| formula | space group | functional | result |
|---|---|---|---|
| SrPbF4 | P4/mmm | r2SCAN | electrons per atom (filled shells, Pb 6s) 1.9; band centre from the valence band top (filled shells, Pb 6s) -4.30 eV; electrons per atom (filled shells, Pb 6p) 0.7; band centre from the valence band top (filled shells, Pb 6p) -3.28 eV; electrons per atom (filled shells, F 2p) 5.7; band centre from the valence band top (filled shells, F 2p) -2.48 eV |
| K2Rh2GeO6 | C2/m | r2SCAN | electrons per atom (filled shells, Ge 4p) 0.9; band centre from the valence band top (filled shells, Ge 4p) -5.76 eV; electrons per atom (filled shells, O 2p) 4.9; band centre from the valence band top (filled shells, O 2p) -4.03 eV |
| Sr2Pd3AgAs4 | P-4m2 | r2SCAN | electrons per atom (filled shells, Pd 4d) 9.3; band centre from the Fermi level (filled shells, Pd 4d) -3.34 eV; electrons per atom (filled shells, Ag 4d) 9.8; band centre from the Fermi level (filled shells, Ag 4d) -4.99 eV; electrons per atom (filled shells, As 4s) 1.7; band centre from the Fermi level (filled shells, As 4s) -11.11 eV |
| trigonal Ga3Mn4V2 | P-3m1, No. 164 | r2SCAN | electrons per atom (filled shells, Ga 4p) 2.7; band centre from the Fermi level (filled shells, Ga 4p) -3.65 eV |
| ScPdAgGa | F-43m | r2SCAN | electrons per atom (filled shells, Sc 3d) 1.8; band centre from the Fermi level (filled shells, Sc 3d) -2.45 eV; electrons per atom (filled shells, Pd 4d) 9.3; band centre from the Fermi level (filled shells, Pd 4d) -3.39 eV; electrons per atom (filled shells, Ag 4d) 9.7; band centre from the Fermi level (filled shells, Ag 4d) -5.68 eV |
| LuBiV2O8 | I-4m2 | r2SCAN | electrons per atom (filled shells, Lu 5d) 1.1; band centre from the valence band top (filled shells, Lu 5d) -3.15 eV; electrons per atom (filled shells, Lu 4f) 14; band centre from the valence band top (filled shells, Lu 4f) -2.33 eV; electrons per atom (filled shells, Bi 6s) 1.8; band centre from the valence band top (filled shells, Bi 6s) -7.34 eV |
| monoclinic BaCuPaS4 | P2_1/m, No. 11 | r2SCAN | electrons per atom (filled shells, Ba 5p) 6.0; band centre from the valence band top (filled shells, Ba 5p) -13.24 eV; electrons per atom (filled shells, Cu 3d) 9.6; band centre from the valence band top (filled shells, Cu 3d) -2.48 eV; electrons per atom (filled shells, Pa 6d) 2.7; electrons per atom (filled shells, Pa 5f) 1.7 |
| rhombohedral AsBiPd2 | R-3m, No. 166 | r2SCAN | electrons per atom (filled shells, As 4s) 1.7; band centre from the Fermi level (filled shells, As 4s) -11.52 eV; electrons per atom (filled shells, As 4p) 3.4; band centre from the Fermi level (filled shells, As 4p) -4.34 eV |
| triclinic Fe11Ga13O32 | P-1, No. 2 | r2SCAN+U | electrons per atom (filled shells, O 2p) 5.1; band centre from the valence band top (filled shells, O 2p) -4.64 eV |
| LaFeAl5 | P4/mmm | r2SCAN | electrons per atom (filled shells, La 5d) 2.9; band centre from the Fermi level (filled shells, La 5d) -2.37 eV; electrons per atom (filled shells, La 4f) 0.1; band centre from the Fermi level (filled shells, La 4f) -1.56 eV; electrons per atom (filled shells, Fe 3d) 6.9; band centre from the Fermi level (filled shells, Fe 3d) -2.14 eV |
| monoclinic CrNa3O4 | P2_1, No. 4 | r2SCAN+U | electrons per atom (filled shells, Cr 3d) 3.9; band centre from the valence band top (filled shells, Cr 3d) -5.01 eV; electrons per atom (filled shells, O 2p) 5.0; band centre from the valence band top (filled shells, O 2p) -3.88 eV |
| triclinic C11H9FN2O3 | P-1, No. 2 | r2SCAN+rVV10 | electrons per atom (filled shells, N 2p) 3.5; band centre from the valence band top (filled shells, N 2p) -3.37 eV; electrons per atom (filled shells, F 2p) 5.3; band centre from the valence band top (filled shells, F 2p) -5.53 eV |
| monoclinic CO5Ti4 | C2/m, No. 12 | r2SCAN+U | electrons per atom (filled shells, Ti 3d) 2.2; band centre from the Fermi level (filled shells, Ti 3d) -4.91 eV; electrons per atom (filled shells, C 2p) 3.4; band centre from the Fermi level (filled shells, C 2p) -4.22 eV; electrons per atom (filled shells, O 2p) 4.9; band centre from the Fermi level (filled shells, O 2p) -5.87 eV |
| cubic AgCuF6K2 | Fm-3m, No. 225 | r2SCAN+U | electrons per atom (filled shells, K 3p) 6.0; band centre from the valence band top (filled shells, K 3p) -12.00 eV; electrons per atom (filled shells, Ag 4d) 9.6; band centre from the valence band top (filled shells, Ag 4d) -1.74 eV; electrons per atom (filled shells, Cu 3d) 8.9; band centre from the valence band top (filled shells, Cu 3d) -4.90 eV |
| tetragonal Ca2CsF7Rb2 | I4/mmm, No. 139 | r2SCAN | electrons per atom (filled shells, Cs 5p) 5.9; band centre from the valence band top (filled shells, Cs 5p) -4.68 eV; electrons per atom (filled shells, Rb 4p) 6.0; band centre from the valence band top (filled shells, Rb 4p) -7.18 eV; electrons per atom (filled shells, F 2p) 5.8; band centre from the valence band top (filled shells, F 2p) -0.78 eV |
| La4BBrCl4 | C2/m | r2SCAN+rVV10 | electrons per atom (filled shells, Br 4p) 5.3; band centre from the Fermi level (filled shells, Br 4p) -5.10 eV; electrons per atom (filled shells, Cl 3p) 5.3; band centre from the Fermi level (filled shells, Cl 3p) -5.91 eV |